DFT results

r²SCAN run on Au5Ga in P21/m finished: real part of the dielectric function at 633 nm = -17, imaginary part of the relative permittivity at 633 nm = 12